Calculated properties

RPBE run on HfZrPd2Au4 (space group P2/c), (010) surface finished: DFT-RPBE adsorption energy E_ads of H = -0.01 eV